First-principles data

## Na2AuCoO4 (space group Cm, #8), biaxial ε_∥ = -0.75%, (100) plane
r2SCAN results
magnetic moment: 0.00 Bohr magnetons per atom

## Na2CsNbO4 (space group I-42m), -3% biaxial strain in the (001) plane, other dimensions held
PET-OMAD-S (machine-learned potential) results
remark: without LO-TO splitting
maximum zone-center phonon frequency (no LO-TO splitting): 803 cm⁻¹

## Ca2HgF6 (space group Immm, #71)
LDA results
G_H: 39.22 GPa
VRH Young's modulus: 105.4 GPa
Poisson's ratio (Hill): 0.343
polycrystalline longitudinal sound velocity: 5.414 km s⁻¹
transverse elastic wave velocity in the polycrystal: 2.645 km s⁻¹

## NaAuF2 (space group P63/mmc)
PBEsol results
formation energy from the elements: -1.43 eV per atom

## Al2PBi (space group I-42d, #122)
r2SCAN results
lattice parameter a: 5.912 angstrom
lattice parameter c: 11.67 angstrom
theoretical density: 4.785 g/cc
mean NN distance: 2.479 angstrom
minimum distance from Bi to its nearest neighbors: 2.720 angstrom
first-shell Bi bond distance (max.): 2.720 angstrom

## Au4AgSn3 (space group Pmm2), -1% uniaxial strain along [001]
PBEsol results
lowest zone-center optical phonon frequency (negative if imaginary): 24.63 cm⁻¹

## Zn3SeTe2 (space group I-4m2)
PET-MAD-S 1.6+D3(BJ) (machine-learned potential) results
c44: 36.23 GPa
Poisson's ratio (Hill): 0.284
polycrystalline longitudinal sound velocity: 3.960 km s⁻¹
transverse elastic wave velocity in the polycrystal: 2.173 km s⁻¹
Debye temperature derived from elastic moduli: 243.4 K

## HgTe (space group P4_2/mnm, #136), biaxial ε_∥ = +1.5%, (001) plane
PBEsol results
E_strained − E_unstrained: 2.600 meV atom⁻¹
average in-plane stress (tensile positive): 0.760 GPa

## SrPdSb (space group P63/mmc)
PBEsol results
density of states within about 0.2 eV of the Fermi energy: 0.830 states/eV per atom
G_H: 25.30 GPa
VRH Young's modulus: 66.67 GPa
c11: 127.5 GPa
c12: 81.86 GPa
c13: 31.62 GPa

## Al2NP (space group Pmn2_1, #31), biaxial ε_∥ = -1.5%, (001) plane
PBEsol results
E_strained − E_unstrained: 6.122 meV atom⁻¹
average in-plane stress (tensile positive): -4.552 GPa

## Na3TaS4 (space group P-43m, #215)
PBEsol results
remark: doubtful
harmonic mean of the directional hole effective masses: 4.311 mₑ

## Bi2Sb2S3Te3 (space group R-3m, #166), +4.5% [1-100]/[0001] shear strain
r2SCAN+D3(BJ) results
lowest zone-center optical phonon frequency (negative if imaginary): 10.03 cm⁻¹

## Ba2CaSnS4 (space group P2/m, #10)
PET-MAD-S 1.6 (machine-learned potential) results
G_H: 29.89 GPa
VRH Young's modulus: 74.59 GPa
largest normal-mode wavenumber at the simulation cell's Brillouin-zone center: 243.8 cm⁻¹
Poisson's ratio (Hill): 0.248
polycrystalline longitudinal sound velocity: 4.653 km s⁻¹
transverse elastic wave velocity in the polycrystal: 2.695 km s⁻¹

## Pt2S2SeTe (space group Pm)
rVV10 results
mean atomic volume: 21.3 A^3/atom

## Ba2MgAu (space group P4/mmm, #123)
HSE06 results
Debye temperature derived from elastic moduli: 144.1 K

## ordered PtS0.5Se0.5 (space group P-4m2, #115), -3% uniaxial strain parallel to [110]
HSE06 results
average transverse strain: 1.249 %

## HfSiC2 (space group Pmc2_1, #26), under biaxial strain of -3.6% in the (001) plane, other dimensions fixed
B3LYP results
theoretical min. direct gap: 1.344 eV

## MgZnO2 (space group P3m1)
r2SCAN results
theoretical density: 4.273 g/cc
mean NN distance: 1.971 angstrom
lattice parameter a: 3.262 angstrom
lattice parameter c: 5.130 angstrom
closest interatomic contact involving zinc: 1.982 angstrom

## Sc3N2 (space group R-3m, #166)
r2SCAN+SOC results
remark: doubtful: it includes the strain energy of another functional's geometry
formation energy from the elements: -1.74 eV per atom

## TiFe5 (space group F-43m, #216), at a pressure of 5 GPa
r2SCAN results
remark: doubtful
lattice parameter a: 6.678 angstrom
theoretical density: 7.294 g/cc
mean NN distance: 2.493 angstrom
average distance from the Ti site to its 16 nearest neighbors: 2.800 angstrom

## BaTa2O6 (space group P-31m, #162), biaxial ε_∥ = +3%, (11-20) plane
LDA results
theoretical min. direct gap: 4.328 eV
measured: unstrained BaTa2O6 (tetragonal, P4/mbm): band gap = 3.8 eV

## Zr3NiO (space group Cmcm)
MACE-MPA-0 (machine-learned potential) results
mean atomic volume: 16.5 A^3/atom

## RuPt (space group P4/mmm, #123), +3.6% [100]/[001] shear strain
HSE06 results
lowest zone-center optical phonon frequency (negative if imaginary): 152.6 cm⁻¹

## BaO3 (space group Aea2, #41)
HSE06+BSE results
ground-state direct-exciton binding energy: 2.259 eV